Calculated properties

Crystal  Space group  Theory  Remark  Mixing energy relative to AgAlS₂ and AuAlS₂ in the I4̄2d structure [meV/atom]
Al₂AuAgS₄  I4̄, No. 82  WC  doubtful: it includes the strain energy of another functional's geometry  -0.880